Computed values

## monoclinic hafnium(IV) oxide, N interstitial next to Sn on the Hf site, charge +3, C1 symmetry, atom: the defect's N, with 3 O, 1 Sn and 2 Hf as neighbours
DFT-r2SCAN results
remark: the structure may be metastable in r2SCAN
Einstein frequency along the stiffest axis (all other atoms fixed): 921 cm-1
Einstein wavenumber along the intermediate principal axis (all other atoms fixed): 732 cm-1
lowest principal Einstein frequency of the atom with the rest of the lattice held fixed: 671 cm-1

## c-elemental silicon, B-vacancy complex, charge -1, C3v symmetry, atom: the defect's B, with 3 Si as neighbours
DFT-r2SCAN results
remark: the ground state's spin is unsure
Einstein frequency along the stiffest axis (all other atoms fixed): 627 cm-1
Einstein wavenumber along the intermediate principal axis (all other atoms fixed): 625 cm-1
lowest principal Einstein frequency of the atom with the rest of the lattice held fixed: 359 cm-1

## alpha-quartz silicon(IV) oxide, H interstitial next to a Si vacancy defect, charge +1, C1 symmetry, atom: the defect's O, with 1 O as neighbours
DFT-r2SCAN results
remark: further local modes may be missing; may depend on the cell's size and k-points
Einstein frequency along the stiffest axis (all other atoms fixed): 1157 cm-1
Einstein wavenumber along the intermediate principal axis (all other atoms fixed): 135 cm-1
lowest principal Einstein frequency of the atom with the rest of the lattice held fixed: 91 cm-1